Calculated properties

DFT-r2SCAN run on SnFe5 (C2/m), (2 1 -1) surface plane finished: γ_surf = 1.84 J m-2
r2SCAN+rVV10 run on WSn7Ag16Te16Se8 (Pm) finished: total magnetic moment per atom = 0.00 μB per atom
r2SCAN+rVV10 run on ZnLiNaTe2 (P3m1) finished: mean atomic volume = 25.7 A^3/atom
r2SCAN+rVV10 run on CdTl4I6 (P4/mnc), neutral V(I) center, μ_I at the I-rich limit finished: E_form = 2.48 eV